Simulation summary

tetragonal LaAgTa$_2$O$_7$ (lanthanum silver tantalum oxide) in I$\bar{4}$m2 was studied in DFT (r2SCAN), where its incompressibility equals 113 GPa.